Computed values

ordered AlAs0.2Sb0.8 [Imm2] was studied in r2SCAN, where its enthalpy of formation equals -0.33 eV per atom.
Within MACE-MPA-0 (machine-learned potential), HgZn3Se2Te2 [R3m] is found to have an enthalpy of formation of -0.46 eV per atom.
Within PBEsol, Al3In2GaP4As2 [Cm] is found to have an enthalpy of formation of -0.37 eV per atom.
BaCuZn2 [R3m] was studied in PBEsol, where its enthalpy of formation equals -0.15 eV per atom.